Relaxed structures from a DFT study of SiH3SiH2 adsorbed on Si-terminated C54-TiSi2(111) precovered with 3.9 (Cp) per nm²

They can include metastable forms and reference structures, such as a clean host or a free molecule. Learned potentials proposed many of the starting structures, and made any amorphous part.

A slab (C35H40Si66Ti32), relaxed in rev-vdW-DF2 with the first 40 atoms held:
173
Lattice="13.9682 0 0 -5.9337 13.0041 0 0 0 25" pbc="T T F"
Si 10.981 0.555 6
Si 1.509 2.181 6
Si 6.006 3.806 6
Si 10.502 5.432 6
Si 1.03 7.057 6
Si 5.526 8.683 6
Si -3.946 10.308 6
Si 0.551 11.934 6
Si 8.08 1.548 6.934
Si -1.392 3.174 6.934
Si 3.104 4.799 6.934
Si 7.601 6.425 6.934
Si -1.871 8.05 6.934
Si 2.625 9.676 6.934
Si 7.122 11.301 6.934
Si -2.35 12.927 6.934
Ti 13.449 0.798 7.256
Ti 3.977 2.423 7.256
Ti 8.473 4.049 7.256
Ti -0.999 5.674 7.256
Ti 3.498 7.3 7.256
Ti 7.994 8.925 7.256
Ti -1.478 10.551 7.256
Ti 3.019 12.176 7.256
Ti 6.051 0.165 8.19
Ti 10.548 1.791 8.19
Ti 1.076 3.416 8.19
Ti 5.572 5.042 8.19
Ti 10.068 6.667 8.19
Ti 0.597 8.293 8.19
Ti 5.093 9.918 8.19
Ti -4.379 11.544 8.19
Si 1.948 1.04 8.512
Si 6.445 2.666 8.512
Si 10.941 4.291 8.512
Si 1.469 5.917 8.512
Si 5.965 7.542 8.512
Si -3.506 9.168 8.512
Si 0.99 10.793 8.512
Si 5.486 12.419 8.512
Si 12.974 2.093 9.449
Si -1.947 11.85 9.434
Si 8.491 0.454 9.457
Si 3.533 3.703 9.451
Si 8.005 5.339 9.45
Si -1.457 6.968 9.452
Si 3.067 8.575 9.451
Si 7.521 10.213 9.456
Si 4.355 1.285 9.73
Si 8.839 2.917 9.711
Si 3.873 6.158 9.723
Si 8.365 7.794 9.724
Si -1.11 9.457 9.744
Si 3.386 11.03 9.732
Si 7.882 12.68 9.747
Si -0.63 4.555 9.756
Si 10.905 0.68 10.517
Si 1.468 2.311 10.521
Si 1.002 7.161 10.517
Si 5.922 3.939 10.572
Si 10.447 5.533 10.573
Si 5.454 8.793 10.59
Si -4.014 10.407 10.599
Si 0.537 12.056 10.66
Ti 6.806 1.558 11.114
Ti 1.856 4.778 11.138
Ti -3.151 8.008 11.13
Ti -3.614 12.904 11.113
Ti 11.336 3.147 11.195
Ti 6.351 6.402 11.19
Ti 1.385 9.641 11.165
Ti 5.857 11.297 11.16
Ti 3.984 2.492 11.927
Ti 8.368 4.112 11.877
Ti 3.454 7.38 11.879
Ti 7.835 8.944 11.91
Ti 2.95 12.23 11.944
Ti 13.451 0.827 12.014
Ti -1.088 5.732 11.998
Ti -1.686 10.592 12.033
Si -0.722 8.252 12.069
Si 4.832 0.075 12.21
Si 9.272 1.764 12.19
Si -0.167 3.39 12.221
Si 4.336 5.005 12.23
Si 8.834 6.594 12.208
Si 3.874 9.864 12.228
Si 8.393 11.407 12.235
Si 11.079 0.31 12.913
Si 1.665 1.939 12.865
Si 1.174 6.933 12.854
Si 10.56 5.058 13.031
Si 6.149 3.466 13.091
Si 5.581 8.375 13.194
Si -3.958 9.785 13.181
Si 0.465 11.259 13.232
H 3.144 12.444 13.902
H 4 2.401 13.992
H -1.761 10.208 14.124
C 2.911 2.359 14.329
H -1.629 7.046 14.468
H 7.36 1.078 14.575
H -0.755 1.748 14.617
C -0.76 10.477 14.609
Si 1.772 12.633 14.619
C 12.885 0.715 14.661
H 2.596 4.562 14.746
C -1.723 5.996 14.734
H -5.132 12.57 14.775
C 7.753 12.583 14.791
H 2.821 0.173 14.941
C 11.487 0.303 14.885
H 8.548 7.351 14.908
H 0.154 8.405 14.87
H 8.429 4.545 15.025
H 5.761 4.663 15.047
H 0.37 5.345 15.034
C 10.96 5.316 14.999
H -2.991 8.517 14.997
C 2.494 3.539 15.106
C 6.318 3.705 15.06
C -0.696 5.135 15.1
C -3.94 9.085 15.06
H 3.116 9.226 15.061
C 6.92 11.468 15.119
C 2.632 1.206 15.222
C 5.193 8.278 15.173
H 7.28 10.45 15.234
C 5.617 11.897 15.22
H 10.757 0.987 15.328
C -0.151 9.34 15.335
H 10.115 5.892 15.392
C 3.729 8.38 15.368
H 4.757 11.263 15.426
C 7.72 3.88 15.513
C 8.886 8.224 15.466
H 5.789 9.125 15.541
H -1.369 12.498 15.474
C 11.325 4.045 15.606
C -1.271 3.946 15.653
C -0.953 11.509 15.652
H 6.559 6.58 15.839
C 5.546 6.971 15.766
H 10.609 3.294 15.929
C 5.739 2.754 16.038
C 3.278 7.23 15.955
H 4.702 2.432 16.068
H -0.7 3.112 16.053
C -3.889 10.123 16.122
C 4.406 6.359 16.211
H 2.239 7.003 16.201
H -3.147 10.913 16.17
C 1.999 3.117 16.311
C 2.069 1.677 16.379
C 7.93 3.11 16.622
C 8.356 8.704 16.63
H 4.345 5.38 16.685
C -0.006 9.678 16.653
Si 2.511 12.179 16.832
C -0.515 11.013 16.851
C 6.697 2.427 16.954
C 9.091 9.885 17.03
H 2.925 10.76 17.031
H 9.635 0.05 17.07
H 1.602 3.76 17.097
H 1.709 1.065 17.206
H 8.853 3.035 17.196
H 7.512 8.282 17.174
H 0.443 9.054 17.425
H 6.556 1.774 17.814
H -0.535 11.544 17.8
H 8.876 10.484 17.915
H 1.503 12.558 17.854

A slab (C35H40Si66Ti32), relaxed in rev-vdW-DF2 with the first 40 atoms held:
173
Lattice="13.9682 0 0 -5.9337 13.0041 0 0 0 25" pbc="T T F"
Si 10.981 0.555 6
Si 1.509 2.181 6
Si 6.006 3.806 6
Si 10.502 5.432 6
Si 1.03 7.057 6
Si 5.526 8.683 6
Si -3.946 10.308 6
Si 0.551 11.934 6
Si 8.08 1.548 6.934
Si -1.392 3.174 6.934
Si 3.104 4.799 6.934
Si 7.601 6.425 6.934
Si -1.871 8.05 6.934
Si 2.625 9.676 6.934
Si 7.122 11.301 6.934
Si -2.35 12.927 6.934
Ti 13.449 0.798 7.256
Ti 3.977 2.423 7.256
Ti 8.473 4.049 7.256
Ti -0.999 5.674 7.256
Ti 3.498 7.3 7.256
Ti 7.994 8.925 7.256
Ti -1.478 10.551 7.256
Ti 3.019 12.176 7.256
Ti 6.051 0.165 8.19
Ti 10.548 1.791 8.19
Ti 1.076 3.416 8.19
Ti 5.572 5.042 8.19
Ti 10.068 6.667 8.19
Ti 0.597 8.293 8.19
Ti 5.093 9.918 8.19
Ti -4.379 11.544 8.19
Si 1.948 1.04 8.512
Si 6.445 2.666 8.512
Si 10.941 4.291 8.512
Si 1.469 5.917 8.512
Si 5.965 7.542 8.512
Si -3.506 9.168 8.512
Si 0.99 10.793 8.512
Si 5.486 12.419 8.512
Si 8.489 0.486 9.426
Si 8.016 5.333 9.443
Si 13.014 2.077 9.451
Si 3.512 3.706 9.461
Si -1.472 6.97 9.451
Si 3.035 8.582 9.482
Si 7.529 10.214 9.47
Si -1.937 11.843 9.451
Si 4.356 1.294 9.725
Si 8.851 2.925 9.722
Si -0.638 4.538 9.72
Si 3.861 6.156 9.742
Si 8.364 7.795 9.75
Si -1.119 9.436 9.742
Si 3.377 11.06 9.701
Si 7.894 12.66 9.72
Si 0.942 7.158 10.538
Si -4 10.447 10.545
Si 10.91 0.635 10.551
Si 1.432 2.305 10.575
Si 5.929 3.895 10.585
Si 10.428 5.537 10.592
Si 5.508 8.796 10.569
Si 0.5 12.04 10.594
Ti 11.329 3.151 11.135
Ti 6.364 6.38 11.148
Ti -3.14 8.045 11.138
Ti 6.839 1.513 11.153
Ti 1.85 4.778 11.199
Ti 1.339 9.639 11.176
Ti -3.603 12.919 11.177
Ti 5.849 11.28 11.281
Ti 13.464 0.896 11.85
Ti 3.863 2.482 11.893
Ti 8.351 4.144 11.867
Ti -1.141 5.733 11.885
Ti 2.948 12.279 11.875
Ti 3.417 7.272 11.995
Ti 7.95 8.941 12.012
Ti -1.501 10.645 12.002
Si 4.836 0.167 12.199
Si 9.209 1.843 12.217
Si -0.175 3.377 12.24
Si 4.376 4.915 12.246
Si -0.721 8.248 12.215
Si 3.756 9.763 12.238
Si 8.339 11.516 12.216
Si 8.902 6.555 12.251
Si 11.2 0.769 12.919
Si 1.037 6.829 12.967
Si 5.661 8.173 12.974
Si -3.816 10.076 12.967
Si 1.625 1.909 13.127
Si 6.162 3.482 13.148
Si 10.657 5.037 13.176
Si 0.766 11.937 13.18
Si 4.689 11.466 13.693
H 3.101 11.965 13.686
H 3.907 9.984 13.939
H -1.949 11.809 14.278
H 7.633 9.905 14.374
C -2.175 10.755 14.431
C 7.385 8.853 14.527
H 9.35 7.821 14.559
H 3.311 8.228 14.619
H -0.161 9.812 14.571
H 4.497 5.794 14.748
C 2.831 7.258 14.719
C 8.285 7.791 14.747
C -1.232 9.738 14.722
H 5.656 1.796 14.771
H 8.352 1.866 14.906
H 11.413 2.382 14.937
C 3.442 6.008 14.872
C 6.232 2.708 15.005
C 1.404 7.076 14.987
C 6.06 8.398 15.003
C -3.466 10.324 15.012
C 1.37 1.817 15.104
H 9.423 4.157 15.091
C 10.484 4.455 15.079
H 13.289 0.845 15.207
H 1.023 2.857 15.231
C 0.977 12.051 15.188
H 1.674 12.91 15.15
C 2.462 5.064 15.279
H 0.759 7.896 15.307
H 2.467 10.317 15.306
H -4.234 11.046 15.298
C 11.42 3.361 15.414
H 2.65 4.01 15.443
C 1.237 5.702 15.389
C 7.598 6.731 15.404
H 5.309 9.093 15.389
C 0.357 0.833 15.539
C 7.619 2.449 15.462
C -1.865 8.747 15.513
H 0.282 5.246 15.643
C 6.29 7.117 15.619
H 8.03 5.78 15.705
C -3.178 9.13 15.748
H 3.543 1.967 15.793
C 1.628 10.841 15.761
C 2.591 1.445 15.855
H -1.398 7.84 15.892
C 10.845 5.534 16.025
Si 4.972 11.86 16.014
H 5.152 0.197 16.075
C 5.652 3.537 16.087
H 4.627 3.894 16.119
H 10.333 6.488 16.092
C -0.113 12.347 16.149
H 5.554 6.551 16.179
H 6.423 12.013 16.302
H 10.172 0.099 16.401
C -1.708 3.774 16.409
H -3.886 8.622 16.398
C -4.999 12.974 16.427
C 2.324 0.342 16.612
C 7.826 3.085 16.652
C -2.065 5.127 16.786
H 4.466 10.705 16.814
H -0.914 3.18 16.863
C 0.992 10.496 16.918
H -5.494 12.148 16.939
C 6.604 3.759 17.04
H 8.758 3.097 17.217
C -0.079 11.438 17.165
H -2.904 12.816 17.25
H -1.571 5.712 17.564
H 1.243 9.648 17.556
H 6.475 4.345 17.95
H -0.745 11.413 18.027

A slab (C35H40Si66Ti32), relaxed in rev-vdW-DF2 with the first 40 atoms held:
173
Lattice="13.9682 0 0 -5.9337 13.0041 0 0 0 25" pbc="T T F"
Si 10.981 0.555 6
Si 1.509 2.181 6
Si 6.006 3.806 6
Si 10.502 5.432 6
Si 1.03 7.057 6
Si 5.526 8.683 6
Si -3.946 10.308 6
Si 0.551 11.934 6
Si 8.08 1.548 6.934
Si -1.392 3.174 6.934
Si 3.104 4.799 6.934
Si 7.601 6.425 6.934
Si -1.871 8.05 6.934
Si 2.625 9.676 6.934
Si 7.122 11.301 6.934
Si -2.35 12.927 6.934
Ti 13.449 0.798 7.256
Ti 3.977 2.423 7.256
Ti 8.473 4.049 7.256
Ti -0.999 5.674 7.256
Ti 3.498 7.3 7.256
Ti 7.994 8.925 7.256
Ti -1.478 10.551 7.256
Ti 3.019 12.176 7.256
Ti 6.051 0.165 8.19
Ti 10.548 1.791 8.19
Ti 1.076 3.416 8.19
Ti 5.572 5.042 8.19
Ti 10.068 6.667 8.19
Ti 0.597 8.293 8.19
Ti 5.093 9.918 8.19
Ti -4.379 11.544 8.19
Si 1.948 1.04 8.512
Si 6.445 2.666 8.512
Si 10.941 4.291 8.512
Si 1.469 5.917 8.512
Si 5.965 7.542 8.512
Si -3.506 9.168 8.512
Si 0.99 10.793 8.512
Si 5.486 12.419 8.512
Si 12.975 2.089 9.443
Si 3.073 8.565 9.446
Si -1.924 11.823 9.445
Si 8.475 0.445 9.46
Si 3.528 3.705 9.452
Si 8.015 5.33 9.459
Si -1.459 6.964 9.459
Si 7.525 10.218 9.456
Si 4.351 1.268 9.729
Si 8.847 2.903 9.728
Si 3.874 6.163 9.725
Si 8.367 7.788 9.73
Si -1.102 9.437 9.712
Si 3.373 11.023 9.714
Si 7.868 12.681 9.748
Si -0.632 4.554 9.752
Si 10.894 0.671 10.541
Si 1.474 2.314 10.546
Si 0.954 7.144 10.501
Si 5.924 3.931 10.552
Si 10.464 5.554 10.589
Si 5.465 8.79 10.584
Si -4.048 10.4 10.59
Si 0.522 11.987 10.835
Ti 1.843 4.786 11.13
Ti -3.138 8.039 11.138
Ti 1.388 9.585 11.112
Ti -3.656 12.896 11.062
Ti 6.797 1.551 11.157
Ti 11.336 3.148 11.172
Ti 6.362 6.396 11.203
Ti 5.855 11.284 11.155
Ti 3.965 2.489 11.921
Ti 8.398 4.109 11.895
Ti 3.482 7.38 11.903
Ti 7.883 8.959 11.905
Ti -1.685 10.624 11.882
Ti 2.966 12.237 11.892
Ti 13.41 0.836 12.032
Ti -1.086 5.744 12.001
Si 4.718 0.077 12.168
Si 9.269 1.744 12.214
Si -0.142 3.388 12.204
Si 4.296 5.014 12.191
Si 8.877 6.597 12.225
Si -0.736 8.316 12.177
Si 3.846 9.869 12.217
Si 8.372 11.433 12.223
Si 1.173 6.996 12.822
Si 11.037 0.202 12.94
Si 1.68 1.849 12.899
Si 6.11 3.541 13.03
Si 10.589 4.955 13.041
Si 5.638 8.421 13.15
Si -3.857 9.991 13.194
H 2.781 12.106 13.846
Si -0.278 10.864 13.907
H 4.05 2.406 13.951
H 6.948 0.756 14.299
C 2.986 2.212 14.34
H 13.085 1.816 14.413
H -1.774 6.996 14.524
C 12.776 0.8 14.644
Si 1.435 12.349 14.596
C -1.736 5.929 14.729
H 8.346 9.508 14.741
H 8.009 5.415 14.779
H 9.697 7.25 14.753
H 3.268 0.013 14.875
C 11.383 0.41 14.914
C 6.233 4.014 14.949
H 2.46 4.348 14.886
H 5.446 4.792 14.942
H -5.225 12.733 14.934
C 11.037 5.095 15.003
C -0.612 5.175 15.044
H 0.421 5.512 14.983
H 3.029 8.369 14.953
C 9.415 9.457 15.022
C 7.659 12.732 15.002
C 5.296 8.472 15.126
C 2.962 1.006 15.209
H 10.619 1.134 15.205
C 2.524 3.311 15.213
H 0.65 8.107 15.176
H -1.719 9.388 15.224
H 5.404 9.562 15.245
C 7.573 4.558 15.287
C 3.938 7.938 15.371
C 9.835 8.1 15.413
H 10.149 5.533 15.464
C -0.77 9.856 15.523
C 6.84 11.695 15.542
C 5.522 12.103 15.511
C -1.035 3.914 15.578
C 11.56 3.861 15.562
C 0.339 8.922 15.827
H 10.938 3.039 15.908
H -0.36 3.142 15.94
H 7.197 10.748 15.937
H 4.667 11.525 15.854
H 5.089 2.366 16.043
C 5.996 2.962 15.958
C 6.181 7.64 15.963
H 7.26 7.768 16.052
C 4.036 6.864 16.215
C -4.215 10.289 16.203
H -4.395 11.357 16.29
C 2.494 1.374 16.442
C 2.23 2.795 16.446
C 8.063 3.878 16.366
H 3.211 6.241 16.561
C 5.423 6.688 16.588
C -3.586 8.131 16.663
C -0.834 10.739 16.704
H 9.199 0.661 16.8
C 7.08 2.904 16.788
H -1.553 11.546 16.828
Si 2.247 12.568 16.807
H 9.014 4.053 16.867
C 0.874 9.247 17.044
H 5.8 5.905 17.247
H -3.158 7.287 17.205
C -3.652 9.491 17.157
H 2.332 0.707 17.29
H 1.853 3.357 17.3
H 2.91 11.343 17.345
H 1.724 8.757 17.519
C 0.141 10.363 17.59
H 7.185 2.252 17.652
H 1.162 12.999 17.729
H -3.283 9.817 18.128
H 0.341 10.828 18.553

A slab (C35H40Si66Ti32), relaxed in rev-vdW-DF2 with the first 40 atoms held:
173
Lattice="13.9682 0 0 -5.9337 13.0041 0 0 0 25" pbc="T T F"
Si 10.981 0.555 6
Si 1.509 2.181 6
Si 6.006 3.806 6
Si 10.502 5.432 6
Si 1.03 7.057 6
Si 5.526 8.683 6
Si -3.946 10.308 6
Si 0.551 11.934 6
Si 8.08 1.548 6.934
Si -1.392 3.174 6.934
Si 3.104 4.799 6.934
Si 7.601 6.425 6.934
Si -1.871 8.05 6.934
Si 2.625 9.676 6.934
Si 7.122 11.301 6.934
Si -2.35 12.927 6.934
Ti 13.449 0.798 7.256
Ti 3.977 2.423 7.256
Ti 8.473 4.049 7.256
Ti -0.999 5.674 7.256
Ti 3.498 7.3 7.256
Ti 7.994 8.925 7.256
Ti -1.478 10.551 7.256
Ti 3.019 12.176 7.256
Ti 6.051 0.165 8.19
Ti 10.548 1.791 8.19
Ti 1.076 3.416 8.19
Ti 5.572 5.042 8.19
Ti 10.068 6.667 8.19
Ti 0.597 8.293 8.19
Ti 5.093 9.918 8.19
Ti -4.379 11.544 8.19
Si 1.948 1.04 8.512
Si 6.445 2.666 8.512
Si 10.941 4.291 8.512
Si 1.469 5.917 8.512
Si 5.965 7.542 8.512
Si -3.506 9.168 8.512
Si 0.99 10.793 8.512
Si 5.486 12.419 8.512
Si 3.036 8.583 9.437
Si 8.501 0.465 9.458
Si 13.002 2.087 9.457
Si 3.523 3.703 9.451
Si 8.012 5.349 9.459
Si -1.462 6.95 9.458
Si 7.527 10.21 9.46
Si -1.922 11.829 9.457
Si 4.341 1.288 9.734
Si 8.854 2.913 9.736
Si -0.617 4.535 9.728
Si 3.861 6.163 9.719
Si -1.102 9.395 9.715
Si 3.39 11.051 9.738
Si 7.891 12.662 9.72
Si 8.37 7.804 9.774
Si 10.903 0.671 10.581
Si 1.443 2.29 10.593
Si 5.926 3.911 10.572
Si 10.432 5.538 10.57
Si 0.94 7.151 10.602
Si 5.484 8.802 10.572
Si -3.999 10.413 10.578
Si 0.528 12.075 10.577
Ti 1.852 4.768 11.129
Ti 1.355 9.642 11.075
Ti 6.836 1.55 11.204
Ti 11.351 3.145 11.201
Ti 6.349 6.385 11.193
Ti -3.097 8.021 11.216
Ti 5.873 11.288 11.195
Ti -3.591 12.894 11.15
Ti 13.38 0.883 11.862
Ti 3.875 2.487 11.927
Ti 8.383 4.12 11.884
Ti -1.091 5.727 11.897
Ti 3.334 7.349 11.891
Ti -1.516 10.595 11.858
Ti 3.001 12.245 11.989
Ti 7.936 8.983 12.059
Si 4.78 0.133 12.225
Si 4.304 4.986 12.209
Si 8.826 6.588 12.23
Si 3.821 9.832 12.181
Si 8.364 11.527 12.207
Si 9.309 1.769 12.267
Si -0.132 3.358 12.262
Si -0.589 8.195 12.295
Si 0.576 11.535 12.928
Si 5.532 8.291 12.983
Si -3.789 10.057 13.041
Si 11.123 0.333 13.104
Si 6.126 3.623 13.102
Si 10.623 5.155 13.092
Si 1.634 1.891 13.152
Si 1.168 6.684 13.186
H 3.427 12.113 13.893
H 7.69 9.978 14.438
H -2.534 11.521 14.545
Si 2.049 11.963 14.648
H 0.509 0.452 14.725
C 7.347 8.978 14.691
H 2.763 4.421 14.764
H 1.954 8.916 14.781
C -3.05 10.589 14.843
H 0.203 5.194 14.869
C 5.939 8.63 14.927
C 1.116 1.334 14.996
H 3.924 2.553 15.028
C 1.047 5.892 15.013
H -1.225 9.227 14.989
H 7.19 11.846 14.961
C 11.463 0.383 15.073
H 12.057 1.315 15.112
C 5.902 3.679 15.089
C 10.407 5.114 15.052
H 9.407 5.571 15.104
C 8.133 7.92 15.142
H 9.221 7.894 15.13
H -0.524 2.91 15.192
H 9.827 2.936 15.214
H 5.528 4.713 15.159
H 5.208 9.403 15.182
H 7.617 0.227 15.328
C 4.942 2.606 15.408
C 2.325 5.222 15.354
C -2.137 9.592 15.462
C 6.305 12.193 15.486
C 0.34 2.422 15.639
C 10.464 3.735 15.579
C 5.962 7.351 15.597
H -2.304 6.899 15.665
C 7.275 6.926 15.7
H 2.942 0.257 15.837
C -2.523 5.844 15.81
Si 2.097 9.957 15.837
H -4.918 11.511 15.789
C 7.094 3.36 15.895
H 7.995 3.961 15.947
H 5.069 6.822 15.926
C -4.103 10.799 15.873
C 2.188 1.027 15.973
C 10.347 0.425 16.052
H 9.596 1.206 16.1
C 0.827 6.84 16.129
H 7.597 5.992 16.154
H -0.043 7.487 16.22
C 5.539 1.715 16.259
C 11.426 3.671 16.544
C 2.802 5.745 16.521
C 6.867 2.194 16.573
H 3.355 9.718 16.607
C 5.717 11.615 16.572
H 5.094 0.801 16.651
C -1.93 4.98 16.683
C -2.624 9.254 16.691
C 0.921 2.731 16.833
H 0.936 9.956 16.777
C -3.842 9.999 16.942
C 4.55 12.393 16.932
C 2.062 1.863 17.042
H 3.707 5.425 17.04
C 1.87 6.745 17.005
H 11.708 2.786 17.113
H 6.064 10.721 17.09
H 7.561 1.71 17.26
H -1.115 5.221 17.364
H -2.178 8.543 17.387
H 0.603 3.517 17.516
H -4.444 9.926 17.847
H 3.894 12.183 17.777
H 2.725 1.901 17.906
H 1.989 7.319 17.925
